First-principles data

compound	case	theory	remark	shift of the vacuum level from the unmodified surface, relative to the potential deep in the slab [eV]
H-terminated Ge(111) (one H per top Ge) with 7.2 O per nm² adsorbed	lateral cell area of 1.25 nm²	HSE06//r2SCAN+rVV10	r2SCAN+rVV10 missed its lab check on level shifts	0.61